Ta2NiMg2O8 (C2/c) by r²SCAN+U => other spins edge below the valence band top 0.38 eV, other spins edge above the conduction band bottom 0.61 eV
MgSbAsO6 (P-31c) by r²SCAN => electrons per atom (filled shells, Sb 5s) 0.7, band centre from the valence band top (filled shells, Sb 5s) -7.87 eV, electrons per atom (filled shells, Sb 5p) 1.1, band centre from the valence band top (filled shells, Sb 5p) -4.52 eV, electrons per atom (filled shells, As 4s) 0.7, band centre from the valence band top (filled shells, As 4s) -9.35 eV